r²SCAN+rVV10 gives Nb4InCs11Te4S12 (space group P1, #1) a formation energy of -1.3 eV/atom.

r²SCAN+rVV10 gives the (10-17) surface of ThLaC2 (space group R-3m, #166) a surface energy of 0.9 J/m2.

hybrid DFT (HSE06) predicts that α-W2La2O9 has a calculated least direct gap of 4.51 eV.

DFT (PBEsol) predicts that Sr2Sb2O7 (space group Fd-3m) has a shear modulus of 85 GPa and a Young's modulus of 212 GPa.

DFT (r2SCAN) gives VNiO3 (space group Cmcm, #63) a magnetic moment of 0.0 μB/atom.

DFT (r2SCAN) gives the (113) surface of Cu2Ac4Te3 (space group C2/m, #12) a work function of 2.6 eV.

r²SCAN+rVV10 gives Au21Ag2Ba4Cs2 (space group R-3m, #166) a shear modulus of 14 GPa and a Young's modulus of 39 GPa.

the study of a defect (r²SCAN, against HSE06's band edges) predicts that P_S in BeCu2GeS4 (space group Pmn21, #31) has a defect's formation energy in mid-gap, under the growth that favours it of 0.90 eV.

DFT (r2SCAN) predicts that the (001) surface of GdBa2O3F (space group P4/nmm, #129) has a surface energy of 0.4 J/m2.

DFT (r2SCAN) predicts that the (106) surface of Pd5Ni (space group P4/mmm, #123) has a work function of 5.0 eV.

DFT (PBEsol) gives AuNi3N (space group Pm-3m, #221) a volume of 11 Å³/atom.

DFT (r2SCAN) predicts that NbMo4B5 (space group I41/a) has a bulk modulus of 313 GPa.

r²SCAN+rVV10 predicts that Cs2K2Ni3F10 (space group I4/mmm) has a magnetic moment of 0.0 μB/atom.

hybrid DFT (HSE06) predicts that TaHoCa2O6 (space group P21/c, #14) has a formation energy of -3.3 eV/atom.

r²SCAN+rVV10 gives Ge5O25As6 (space group R-3, #148) an electrons' distance to the next band at their edge of 1.84 eV, a holes' least distance to the next band, among the states near their edge of 0.00 eV, a hole mass in the lightest direction of 3.76 mₑ, a hole mass in the heaviest direction of 9.85 mₑ, a distance from the holes' edge to the other spin's of 0.00 eV and a holes' distance to the next band at their edge of 0.00 eV.

r²SCAN, quasi-harmonic to first order predicts that Au2Ti3C2 (space group R-3m, #166) has a mean linear thermal expansion at 300 K by r2SCAN of 10.0 10⁻⁶/K, a mean linear thermal expansion from 300 to 1000 K by r2SCAN of 11.1 10⁻⁶/K, a mean Grüneisen parameter at 300 K by r2SCAN of 2.07, a thermal pressure coefficient at 300 K by r2SCAN of 5.17 MPa/K, a thermal expansion along a at 300 K by r2SCAN of 8.8 10⁻⁶/K and a thermal expansion along b at 300 K by r2SCAN of 8.8 10⁻⁶/K.

r²SCAN+rVV10 gives SeO2 (space group P212121) a hole self-trapping energy of 0.70 eV and a depth of the self-trapped hole's level of 1.74 eV.

DFT (r2SCAN) gives Na3Mg2SbO6 (space group C2/m) a magnetic moment of 0.0 μB/atom.

DFT (r2SCAN) gives Au5Ag6Pt19B4 (space group P1, #1) a formation energy of -0.1 eV/atom.

DFT (r2SCAN) gives La2O5 (space group C2/m, #12) (spin polarization neglected) a formation energy of -2.6 eV/atom.

r²SCAN+rVV10 gives ZnRb2SiSe4 (space group I-42m, #121) a volume of 27 Å³/atom.

an optimally tuned hybrid with spin-orbit coupling gives Pb3P4O13 (space group P1, #1) a calculated band gap of 6.2 eV.

DFT (PBEsol) gives the (0001) surface of Ir3PtPb4O14 (space group R-3m, #166) a surface energy of 1.2 J/m2.

hybrid DFT (HSE06) predicts that ZrHfSe2S2 (space group P3m1, #156) has a calculated band gap of 1.3 eV.

RPBE against the same mixture relaxed again predicts that Al2Ni10Y5 (space group Imm2, #44) (compare: mixture) has an energy in RPBE above the mixture of its competing phases of 50 meV per atom.

DFT (r2SCAN) predicts that Zr9CsSe12 (space group P-62m, #189) (remark: the magnetic order is undecided) has a largest atomic moment of 0.37 μB, a magnetisation of 0.10 T, a size of the spin polarisation at Fermi level of 25 % and a lead of parallel spins over the best other order of 0.0 meV per magnetic atom.

BEEF-vdW, on RPBE's structures predicts that the (11-21) surface of Ti2MoB6 (space group P6/mmm) (slab: large) has an adsorption energy of Cl by BEEF-vdW of -1.33 eV, an adsorption energy of OH by BEEF-vdW of -1.09 eV and an adsorption energy of Cl less that of OH by BEEF-vdW of -0.24 eV.

DFT (r2SCAN) predicts that FeTcTi2 (space group Fm-3m, #225) has a density of 7.43 g/cm³, an energy above competing phases of 6 meV/atom, a cohesive energy of 5.45 eV/atom and a states at Fermi level of 0.47 per eV per atom.

DFT (r2SCAN) gives Sr8Ca8Y7Ru8O48B (space group P1, #1) a volume of 13 Å³/atom.

DFT (r2SCAN) gives HfPr2S5 (space group Pnma, #62) a volume of 22 Å³/atom.

DFT (PBEsol) predicts that AlLaCaSi (space group Amm2, #38) has a shear modulus of 33 GPa and a Young's modulus of 83 GPa.

DFT (r2SCAN) gives Pr4Sr3O9 (space group P-3m1, #164) a volume of 17 Å³/atom.